compound, system, theory, final distance of the primary recoil atom from its original lattice site [Å]
InGaZnO4, "PKA on the O sublattice, layered, Ga/Zn-ordered structure, axes b < a < c, bonded to 1 Ga and 3 In, 182-atom cell at 0 K, kicked along [-0.05 1 0.05], 39° from pointing at a bonded neighbour, on a line that passes 0.5 Å from the O atom 3.3 Å ahead, one trajectory after a recoil of 15.7 eV", r2SCAN molecular dynamics, 4.3